Calculated properties

Within PBEsol, BaTiN2 (P4/nmm) is found to have a hole mass (harmonic mean over directions) of 0.868 m_e, a shear modulus (Hill average) of 48.68 GPa, a Young's modulus (Hill average) of 127.8 GPa, an elastic constant C11 of 196.1 GPa and an elastic constant C12 of 141.3 GPa. Within r²SCAN, Fr4Br3I (Cmmm) (remark: doubtful) is found to have a hole mass (harmonic mean over directions) of 2.021 m_e. LiTiNO (Pmmn) was studied in SCAN+rVV10 (remark: doubtful: the cell isn't fully relaxed), where its hole mass (harmonic mean over directions) equals 0.372 m_e. tetragonal YScIn<sub>2</sub>N<sub>4</sub> (P-42m) was studied in PBEsol, where its hole mass (harmonic mean over directions) equals 1.010 m_e, its shear modulus (Hill average) equals 37.81 GPa, its Young's modulus (Hill average) equals 103.5 GPa, its highest zone-centre vibration of the computed cell equals 606.5 cm⁻¹, its energy of mixing from YSc3N4 and YIn3N4 in the P-43m structure equals 1.714 meV/atom and its Poisson's ratio (Hill average) equals 0.369. Within LAK, rhombohedral ordered Ga<sub>0.5</sub>Al<sub>0.5</sub>P<sub>0.5</sub>Sb<sub>0.5</sub> (R3m) is found to have a hole mass (harmonic mean over directions) of 0.172 m_e. Within TPSS, tetragonal RbNaCdS<sub>2</sub> (I-4m2) is found to have a hole mass (harmonic mean over directions) of 0.927 m_e. Within PBEsol, rhombohedral Zn<sub>3</sub>InAlSe<sub>5</sub>S (R3) is found to have a hole mass (harmonic mean over directions) of 0.405 m_e, a shear modulus (Hill average) of 23.93 GPa, a Young's modulus (Hill average) of 61.21 GPa, an elastic constant C11 of 75.80 GPa, an elastic constant C12 of 32.64 GPa and an elastic constant C13 of 24.16 GPa. Within r²SCAN+rVV10, monoclinic ordered Rb<sub>0.2</sub>Cs<sub>0.8</sub>F (C2/m) (remark: doubtful) is found to have a hole mass (harmonic mean over directions) of 2.225 m_e. orthorhombic BaSnSeTe (Pmm2) was studied in OFR2 (remark: doubtful), where its hole mass (harmonic mean over directions) equals 0.147 m_e. In5P2As3 (I-4m2) was studied in r²SCAN, where its hole mass (harmonic mean over directions) equals 0.085 m_e. rhombohedral InRbCs2F6 (R-3) was studied in r²SCAN (remark: doubtful), where its hole mass (harmonic mean over directions) equals 2.264 m_e. YNaSSe (Cmmm) was studied in r²SCAN, where its hole mass (harmonic mean over directions) equals 0.444 m_e. monoclinic Ba<sub>3</sub>SiSe<sub>2</sub>S<sub>2</sub>O (Cm) was studied in r²SCAN (remark: doubtful), where its hole mass (harmonic mean over directions) equals 0.793 m_e. trigonal Ba<sub>3</sub>S<sub>2</sub>Te (P-3m1) was studied in PBEsol, where its hole mass (harmonic mean over directions) equals 0.566 m_e, its shear modulus (Hill average) equals 22.84 GPa, its Young's modulus (Hill average) equals 57.76 GPa, its elastic constant C11 equals 69.12 GPa and its elastic constant C12 equals 23.04 GPa. rhombohedral AgFe<sub>2</sub>IO<sub>6</sub> (R3) was studied in r²SCAN+rVV10 (remark: doubtful), where its hole mass (harmonic mean over directions) equals 2.309 m_e. Within rVV10, monoclinic HgSbO<sub>2</sub>F (P2<sub>1</sub>/m) is found to have a hole mass (harmonic mean over directions) of 1.149 m_e, a shear modulus (Hill average) of 14.84 GPa, a Young's modulus (Hill average) of 40.21 GPa and a Poisson's ratio (Hill average) of 0.354. Within SCAN+rVV10, tetragonal PbZnSe<sub>2</sub> (I-42d) is found to have a hole mass (harmonic mean over directions) of 1.020 m_e. Within mTASK, tetragonal BaScTe<sub>2</sub>F (P4/mmm) is found to have a hole mass (harmonic mean over directions) of 0.382 m_e. PbB2SeS3 (C2) was studied in LDA, where its hole mass (harmonic mean over directions) equals 0.443 m_e and its energy of mixing from PbB2Se4 and PbB2S4 in the I422 structure equals 3.063 meV/atom. Within r²SCAN, rhombohedral Li<sub>2</sub>TlSbBr<sub>6</sub> (R-3) is found to have a hole mass (harmonic mean over directions) of 0.664 m_e. cubic ordered Na<sub>2</sub>Se<sub>0.75</sub>S<sub>0.25</sub> (Pm-3m) was studied in r²SCAN (remark: doubtful), where its hole mass (harmonic mean over directions) equals 0.937 m_e. trigonal ordered In<sub>0.375</sub>Ga<sub>0.625</sub>P (P3m1) was studied in r²SCAN, where its hole mass (harmonic mean over directions) equals 0.309 m_e. Within HISS, orthorhombic HgBe<sub>3</sub>S<sub>2</sub>Se<sub>2</sub> (Cmm2) is found to have a hole mass (harmonic mean over directions) of 0.448 m_e, a shear modulus (Hill average) of 41.99 GPa, a Young's modulus (Hill average) of 107.8 GPa, a highest zone-centre vibration of the computed cell of 560.5 cm⁻¹, a Poisson's ratio (Hill average) of 0.283 and a longitudinal speed of sound in a polycrystal of 5.198 km/s. Within PBEsol, tetragonal Lu<sub>2</sub>Zn<sub>2</sub>AsSbO<sub>2</sub> (P4mm) (remark: doubtful) is found to have a hole mass (harmonic mean over directions) of 0.260 m_e. orthorhombic Na<sub>2</sub>PbBr<sub>4</sub> (Cmmm) was studied in PBEsol, where its hole mass (harmonic mean over directions) equals 1.282 m_e, its shear modulus (Hill average) equals 7.55 GPa, its Young's modulus (Hill average) equals 18.92 GPa, its Poisson's ratio (Hill average) equals 0.254 and its longitudinal speed of sound in a polycrystal equals 2.284 km/s. LiNbO3-type MgTiO<sub>3</sub> was studied in PBEsol, where its hole mass (harmonic mean over directions) equals 1.872 m_e, its shear modulus (Hill average) equals 84.05 GPa, its Young's modulus (Hill average) equals 216.6 GPa, its elastic constant C11 equals 318.5 GPa, its elastic constant C12 equals 128.3 GPa and its elastic constant C13 equals 97.76 GPa. Within rev-vdW-DF2, SrGe5Te6 (C2/m) (remark: doubtful) is found to have a hole mass (harmonic mean over directions) of 0.148 m_e. cubic LaNiBi (F-43m) was studied in LDA, where its hole mass (harmonic mean over directions) equals 0.205 m_e, its shear modulus (Hill average) equals 44.83 GPa, its Young's modulus (Hill average) equals 114.8 GPa, its elastic constant C11 equals 195.7 GPa and its elastic constant C12 equals 33.23 GPa. Within PBEsol, rhombohedral Ag<sub>2</sub>SiTeO<sub>6</sub> (R3) is found to have a hole mass (harmonic mean over directions) of 1.595 m_e, an elastic constant C11 of 238.4 GPa, an elastic constant C12 of 111.0 GPa, an elastic constant C13 of 68.63 GPa and an elastic constant C33 of 156.9 GPa. Within PBEsol, Ba2PtSe (P4/mmm) is found to have a hole mass (harmonic mean over directions) of 0.275 m_e, a shear modulus (Hill average) of 21.20 GPa, a Young's modulus (Hill average) of 54.28 GPa, an elastic constant C11 of 67.44 GPa and an elastic constant C12 of 42.55 GPa. Within r²SCAN+rVV10, Cs3Cd2Cl7 (I4/mmm) (remark: doubtful) is found to have a hole mass (harmonic mean over directions) of 1.049 m_e. Within HLE16, hexagonal CsCdP (P-6m2) (remark: doubtful) is found to have a hole mass (harmonic mean over directions) of 0.275 m_e.